DFT results

| Crystal | Space group | Method | Density of states within about 0.2 eV of the Fermi energy [states/eV per atom] | Mean carrier speed at the Fermi energy [10⁵ m/s] |
|---|---|---|---|---|
| NbAu2Zn | Fm-3m | AM05 | 0.622 | 4.217 |